DFT results

trigonal Sn4S4SeTe3 [P3m1]; HSE06+D3(BJ); computed energy gap: 0.00 eV
orthorhombic Cd3Pt4Mn [Pmmm]; r²SCAN; ΔH_f: -0.47 eV per atom
rhombohedral SnSr2I6 [R-3m], at a pressure of 1 GPa; HSE06+D3; unit-cell edge length a: 4.625 Å; unit-cell parameter c: 61.42 Å; crystallographic density D_x: 4.621 g cm⁻³; mean nearest-neighbor separation: 3.224 Å; shortest I–neighbor distance in the first coordination shell: 3.188 Å; maximum first-shell bond length around iodine: 3.243 Å
Cd3SeTe2 [I4/mmm]; PBEsol; N(E) within ~0.2 eV of E_F: 0.386 states/eV per atom